Simulation summary

Q: What does rMS-RPBEl give for the BaLaTe2 (11-20) surface (space group #166) (9.3 Å film)?
A: The work function is 2.37 eV.

Q: What does HSE06 give for the Ti2Co2Pd (101) surface (space group #127) (6.6 Å film)?
A: The work function is 3.67 eV.

Task: estimate the LDA result for the (100) surface of LaNiRuGe2 (space group I-4m2) (6.1 Å film).
Answer: work function 3.91 eV

Task: estimate the r2SCAN-L result for the Mg3YZn3 (0001) surface (space group #176) (9.1 Å film).
Answer: work function 3.67 eV

Task: estimate the r2SCAN+SOC result for the (100) surface of Ti2Pt2Pd (space group P4/mbm) (14.6 Å film).
Answer: work function 4.48 eV

Q: What does rVV10 give for an atomically thin sheet of Nb2CSTe (space group #156) (3 layers) (remark: doubtful)?
A: The work function is 5.96 eV.

Q: What does HSE06 give for the Sc2Cu2Sn (101) surface (space group #127) (9.3 Å film)?
A: The work function is 3.39 eV.

Task: estimate the TM result for the LaGa2Al4 (100) surface (space group #65) (4.2 Å film).
Answer: work function 4.02 eV

Task: estimate the r²SCAN result for the Sc2CoAl4Ge2 (100) surface (space group #139) (8.0 Å film).
Answer: work function 4.22 eV

Task: estimate the HSE06 result for an atomically thin sheet of GeSbTe3.
Answer: work function 5.10 eV

Task: estimate the HSEsol result for a (110) surface slab of Ti3W2Zn (about 9 Å thick, with Zr for the outermost Ti).
Answer: work function 4.36 eV

Task: estimate the r²SCAN result for the CoPt (001) surface (space group #129) (7.2 Å film).
Answer: work function 5.49 eV

Q: What does r²SCAN give for the ScAu2Zn2Ga (11-20) surface (space group #164) (4.5 Å film)?
A: The work function is 4.22 eV.

Q: What does r²SCAN give for the Zr2Co2Al (100) surface (space group #71) (6.0 Å film)?
A: The work function is 4.27 eV.

Q: What does HSE06 give for the (010) surface of Au4Cu5Zn (space group C2/m) (5.8 Å film)?
A: The work function is 4.62 eV.

Task: estimate the PBEsol result for the Ti2Mo2N3 (100) surface (space group #139) (6.3 Å film).
Answer: work function 3.47 eV

Task: estimate the LDA result for the Ti3Ni3GeSi2 (10-10) surface (space group #189) (15.8 Å film).
Answer: work function 3.68 eV

Q: What does r²SCAN give for the Cu8Al (110) surface (space group #139) (10.8 Å film)?
A: The work function is 4.45 eV.

Task: estimate the HSE06 result for the (11-20) surface of FeCo4Ni (space group P3m1) (3.7 Å film) (remark: doubtful: the run may have ended in a false, metastable or unconverged electronic or spin state).
Answer: work function 4.12 eV

Q: What does PBEsol give for the LiNbOsSn (110) surface (space group #216) (13.4 Å film)?
A: The work function is 4.17 eV.

Q: What does HSE06 give for a (11-20) surface slab of NiAuSnSb (about 10 Å thick (on the ordered crystal's own axes))?
A: The work function is 4.63 eV.

Task: estimate the r2SCAN+SOC result for the ZrFeRhGa (110) surface (space group #216) (4.3 Å film).
Answer: work function 3.96 eV

Q: What does LDA give for the NbAu2 (10-10) surface (space group #191) (4.0 Å film)?
A: The work function is 5.70 eV.

Task: estimate the WC result for the Y2TeS (11-20) surface (space group #160) (4.0 Å film).
Answer: work function 3.44 eV

Task: estimate the PBEsol result for the copper germanide (100) surface (space group #139) (11.0 Å film).
Answer: work function 4.72 eV
In experiments on Cu3Ge (ε1 (orthorhombic), Pmmn), the work function is 4.47 eV (film, epitaxial on c-plane sapphire, twinned, average over surface, KPFM).

Task: estimate the HSE06 result for the In2Cu2Sn (001) surface (space group #15) (8.6 Å film).
Answer: work function 3.97 eV

Task: estimate the HSE06 result for the Sc2HfPd3Ge3 (010) surface (space group #38) (17.4 Å film).
Answer: work function 3.55 eV

Q: What does HISS give for the Mg6CuZn (100) surface (space group #139) (8.8 Å film)?
A: The work function is 3.87 eV.

Task: estimate the HSE03+SOC result for the (110) surface of MgPd2Sb (space group Fm-3m) (6.8 Å film).
Answer: work function 4.49 eV

Q: What does HSE06 give for the Mg2Co3Ga (10-10) surface (space group #194) (8.4 Å film) (remark: doubtful)?
A: The work function is 3.52 eV.

Task: estimate the LDA result for the NbWMo2 (110) surface (space group #216) (9.0 Å film).
Answer: work function 4.83 eV

Task: estimate the HISS result for a (010) surface slab of MnIr5 (about 11 Å thick, with Pt for the outermost Ir) (remark: doubtful).
Answer: work function 5.37 eV